ordered In$_{0.5}$Al$_{0.5}$N (P3m1, #156); PBE (remark: doubtful); static dielectric constant: 12
thallium metaphosphate (P$\bar{4}$2$_1$c, #114), uniaxial strain ε = +1% along [001]; PBEsol; hole effective mass (harmonic mean over directions): 1.270 m₀; energy relative to the unstrained structure: 0.015 meV atom⁻¹; uniaxial stress (tension positive): 0.191 GPa
ordered Zr$_{0.25}$Hf$_{0.75}$O$_2$ (Cmmm, #65), under +1.8% shear between [001] and [100]; LDA; hole effective mass (harmonic mean over directions): 2.268 m₀
ordered Sc$_{0.5}$Al$_{0.5}$N (Cm, #8), ε$_{biax}$ = -1.5% in the (010) plane; PBE; volume per atom: 12 A^3/atom
Hf$_2$ScAuO$_6$ (Pmm2, #25); PBEsol; E$_f$: -2.8 eV atom⁻¹
NiIrDy$_2$ (Fm$\bar{3}$m, #225), uniaxial strain ε = +1.5% along [001]; r2SCAN; degree of spin polarisation around E$_F$: -86.55 %; largest on-site spin moment: 4.771 Bohr magnetons
Zr$_6$HfCN$_6$ (Cm, #8), (100) plane strained biaxially by +1.5%, remaining dimensions unchanged; LDA; D(E) averaged from about 0.4 eV below to about 0.4 eV above E$_F$: 0.310 states/eV per atom; average in-plane stress (tensile positive): 9.612 GPa
La$_2$BeP$_2$Te (P$\bar{6}$m2, #187); optB88-vdW; theoretical energy gap: 1.3 eV
GeSiCSn (P3m1, #156); MACE-MPA-0 (machine-learned potential); volume per atom: 18 A^3/atom
In3Ga2AlP6 (Cm); HSE03; theoretical minimum vertical band gap: 1.776 eV
NbTiCN (P3m1, #156); PET-OMat-S (machine-learned potential); volume per atom: 11 A^3/atom
Nb$_2$TaC$_3$ (I4/mmm, #139); r2SCAN; E$_f$: -0.7 eV atom⁻¹
Fe$_3$Mn$_5$ (I4/mmm, #139); rSCAN (remark: doubtful); D(E) averaged from about 0.2 eV below to about 0.2 eV above E$_F$: 1.435 states/eV per atom
Pb2ZrTiO6 (Pmm2); SCAN (remark: doubtful: it includes the strain energy of another functional's geometry); E$_f$: -2.7 eV atom⁻¹
TiHf$_2$SiO$_8$ (Cmm2, #35); MACE-MPA-0 (machine-learned potential); volume per atom: 11 A^3/atom
Y2InGaO6 (P-6m2); MACE-MPA-0+D3(BJ) (machine-learned potential); volume per atom: 14 A^3/atom